separation of gas-phase In(OSiH3) into neutral In and SiH3O fragments / PBE0-D3(BJ)//ωB97X-D3(BJ) (remark: not checked against measurements) / bond dissociation energy at 0 K 4.26 eV
dissociation of adsorbed Al(N(CH3)2)I into Al(N(CH3)2)* and I* on Al-terminated γ-TiAl(110) / harmonic transition-state theory on r²SCAN+rVV10//rev-vdW-DF2 (remark: the same calculation in rev-vdW-DF2 missed its lab check on barriers; the saddle has no imaginary mode on a rigid slab; the slab's lower magnetic state isn't used) / log10 kf(200 °C) in s⁻¹ 3.9 / log10 kf(300 °C) in s⁻¹ 5.4 / log10 kf(400 °C) in s⁻¹ 6.4 / log10 of the reverse rate constant in s⁻¹ at 300 °C, per site at unit coverages 12.3
gaseous MnCpF, name: (cyclopentadienyl)fluoromanganese / r²SCAN-D4//ωB97X-D3(BJ) (remark: not checked against measurements) / vertical IE 8.12 eV / adiabatic IE 7.84 eV / EA_v 0.19 eV
reaction 3 MoCl4(g) + 7/2 SiH2I2(g) → Mo3Si(s) + 5/2 SiCl2(g) + 7 HCl(g) + 7 I(g) / ωB97M(2) with measured sublimation enthalpies and rev-vdW-DF2's formation energy of the solid (remark: the same calculation in ωB97M-V missed its lab check) / ΔH_rxn(298 K) 9.83 eV
P at the Σ5 (310)[001] symmetric tilt grain boundary in bcc Mo, interstitially segregated, 1.27 solute atoms per square nanometre / LAK + Landauer transport (remark: the same calculation in r2SCAN missed its lab check on pure metals' clean boundaries; may not be converged) / solute-induced increase in specific grain boundary resistance 0.077 fΩ m² / RA 0.780 fΩ m² / ⟨R⟩, average electron reflection probability 48.0 % / specific Landauer conductance (per unit area) 0.6150 ×10¹⁵ S/m²
hexagonal CdS, point defect Ru_{Cd} / DD-RSH-CAM / maximum stable charge state 2 e / minimum stable charge state 0.00 e
the gas-phase dissociation WF5(SMe) → WF4(SMe) + F / r²SCAN-D4//ωB97X-D3(BJ) (remark: not checked against measurements) / bond dissociation energy at 0 K 4.49 eV
the reaction HCOOH* + O* → HCOO* + OH* on Ru(0001) precovered with 11.8 O per nm², 1.02 nm² cell / harmonic transition-state theory on RPBE//rev-vdW-DF2 / log10 k_fwd (s⁻¹ per site, unit coverages) at 200 °C 4.5 / log10 k_fwd (s⁻¹ per site, unit coverages) at 300 °C 5.8 / log10 k_fwd (s⁻¹ per site, unit coverages) at 400 °C 6.7 / log10 of the reverse rate constant in s⁻¹ at 300 °C, per site at unit coverages 7.6
low-density non-crystalline InGaZnO4 (mass density 5.53 g/cm³), O atom (neighbours Ga at 1.85 Å (which has 4 O), Zn at 1.94 Å (5 O), In at 2.13 Å (6 O)), defect-free quenched configuration #1, spectral broadening 1 eV, measured ZnO peak used as the energy calibration standard / r²SCAN with a full core hole (remark: such values missed their lab check; a learned potential made the glass) / O K-edge onset energy (σ = 0.25 Mb) 531.72 eV / O K-edge XAS intensity-weighted average energy (IWAE, 528–548 eV) 538.33 eV / energy of the 1st of 2 peaks in the oxygen K-edge X-ray absorption spectrum 534.6 eV / O K-edge absorption peak energy (2nd of 2 peaks) 537.8 eV
aqueous Si(NHSiH3)2(OH)-OSiH3 + HF + H3O⁺ reaction (Si–O cleavage, silicon oxynitride cluster model), explicit solvation by 3 extra waters, 1 molar etchant in preassociated form, associative channel / B3LYP-D4/C-PCM (remark: this method missed its lab check) / Gibbs energy change at 25 °C on going from the structure at the foot of the ωB97M-V barrier to the one at its top 41.2 kJ mol⁻¹
bixbyite In2O3 in Ia-3, F on O's site next to interstitial F, charge +1, spin 1/2, about C1 symmetry, nucleus: O with 4 In at 2.09 to 2.45 Å and 1 F at 2.39 Å, with the most spin / HSE / isotropic ¹⁷O HFCC -29.8 MHz / ¹⁷O dipolar hyperfine coupling T (A∥ = a_iso + 2T) -79.9 MHz / nuclear quadrupole coupling constant of ¹⁷O -8.78 MHz / EFG asymmetry parameter η 0.24 / net spin within the atom's Voronoi cell 0.497 electrons / local s-channel spin population (PAW-sphere projection) 0.008 electrons
the gas-phase dissociative electron attachment e⁻ + TaMe2 → TaMe⁻ + CH3 / PBE0-D3(BJ)//ωB97X-D3(BJ) (remark: not checked against measurements) / 0 K thermochemical threshold energy 2.46 eV
gaseous Ni(PMe3)⁻, doublet, in loosely held pieces, anion of: (trimethylphosphine)nickel / ωB97X-D3(BJ) / Ni–P distance 4.699 angstrom
tetragonal W5Si3 in I4/mcm, #140, off-center substitutional C at the W site, crystallographic W site with multiplicity 4 and Wyckoff letter b / RPBE + defect scattering theory (remark: not checked against measurements; may not be converged with the cell's size; spin-orbit coupling would change it) / orientationally averaged specific residual resistivity (dilute limit) 47.0 μΩ cm per at.%
clean (111) facet of Cu, reaction Hf(NMe2)4 → C8H23HfN4* + H* (by C-H scission; Hf(NMe2)4 = tetrakis(dimethylamido)hafnium) at a full inhibitor layer of ethanethiol (bound by EtSH → C2H5S* + ½ H2; 6.1 per nm²), less one molecule per cell,, cell footprint 1.48 nm², gas pressure set to 10 Pa / transition-state theory on optB88-vdW//r²SCAN+rVV10 (remark: not checked against measurements; a product has no bond to the surface, and might desorb; an unconfirmed saddle; with estimated vibrations) / common logarithm of the rate coefficient for the reverse process (per second) at 250 °C 9.0
surface reaction CpAl(N(CH3)2)2(ads) → CpAl(N(CH3)2)(ads) + N(CH3)2(ads) on Al/Ni-terminated NiAl(110) / harmonic transition-state theory on RPBE//rev-vdW-DF2 / log10 kf(200 °C) in s⁻¹ 8.1 / log10 kf(300 °C) in s⁻¹ 9.1 / log10 kf(400 °C) in s⁻¹ 9.7 / log10 of the reverse rate constant in s⁻¹ at 300 °C, per site at unit coverages 7.1 / log10 of the fraction of gas-phase collisions with the surface that lead to reaction at 300 °C -9.3